Calculated properties

compound  space group  system  method  remark  result
gas-phase dissociation MgCp(tBu)⁻ → MgCp⁻ + tBu  -  -  ωB97M-V//ωB97X-D3(BJ)  not checked against measurements; the ion is at best metastable  dissociation energy at 0 K 1.09 eV
a-GaF3  -  ligand transfer F* + SiCl2(CH3)2 → Cl* + SiFCl(CH3)2, which hands Cl to a top Ga atom (originally bonded to 5 F), A = 1.39 nm² per surface cell  r²SCAN+rVV10  not checked against measurements; one site of one small amorphous model  adsorption energy before reaction (negative if bound) -0.67 eV; reaction energy (from the separated reactants to the separated products) -0.83 eV; reaction energy (from the separated reactants to the adsorbed products, before desorption) -1.24 eV; desorption energy of the gaseous product 0.41 eV
Si-I  -  Au–Cr defect pair (Au_Si–Cr_i), charge +1, spin 1, about C3v symmetry, nucleus: Au with 4 Si at 2.36 to 2.49 Å and 1 Cr at 2.59 Å, part of the defect, 2.59 Å from the atom with the most spin  DD-PBE0 on HSE06 geometries  may be spin-contaminated  net spin on the atom (in its Voronoi cell) -0.258 electrons
transition state of the gas-phase ligand exchange TiH(N(CH3)2)2Cl + SiH4 → TiH2(N(CH3)2)2 + SiH3Cl  -  reaction step 1 of 2 on the singlet potential energy surface  ωB97X-D3(BJ)  -  Ti-Cl distance (bond that the reaction breaks) 2.52 Å; Ti-Cl Mayer bond order (bond that the reaction breaks) 0.48; Si-H distance (bond that the reaction breaks) 1.71 Å; Si-H Mayer bond order (bond that the reaction breaks) 0.45; Ti-H distance (bond that the reaction forms) 1.80 Å; Ti-H Mayer bond order (bond that the reaction forms) 0.48
rutile TiO2  P42/mnm  Rh on Ti's site, net spin 1 μB at charge 0 and 0 μB at charge -1  HISS  depends on the cell's size; the host also self-traps holes; such values missed their lab check  vertical emission energy if radiative (hole capture at charge -1) 0.76 eV; vertical photoionization energy (hole release from charge 0) 2.32 eV
the aqueous cleavage of the Si-Si bond of SiH3-SiH3 (a cluster model of silicon) by F⁻  -  6 further explicit waters, etchant at 1 mol/L, associative path  DLPNO-CCSD(T)/CBS//B3LYP-D4 plus ωB97M-V/SMD solvation  this method missed its lab check; rough, as its top isn't a saddle  Gibbs energy barrier at 25 °C (largest rise from the reactants or any minimum reached first) 86.5 kJ/mol; log10 of the Eyring rate per bond in s⁻¹ (25 °C, 1 mol/L of etchant) -2.4
(101) surface of α-cristobalite SiO2 with 4.9 Q³ silanols/nm²  -  band of the antisymmetric C-H stretch of CH3 bonded to C (4 modes per cell) at the reacting site after the step O-SiMe3* + SiH2(NEt2)2 → O-SiH2(NEt2)* + SiMe3(NEt2) (earlier: SiMe3(NMe2) binds at O-H and loses NMe2 as HNMe2), A_cell = 1.6 nm²  DFT (PBEsol)  not checked against measurements; the product may have lower forms  infrared intensity (per cell, field normal to the surface) 16 km/mol
ZrO2 in the monoclinic P21/c phase with Al on 12.5% of the cation sites, charge-compensating O vacancies on 3.12% of the O sites and the dopants clustered together on neighbouring sites  -  σ = 0, Zr28Al4O62 supercell  DFT (PBEsol)  not checked against measurements  shortest edge of the pseudocubic cell 5.100 Å; middle edge of the pseudocubic cell 5.144 Å; longest edge of the pseudocubic cell 5.275 Å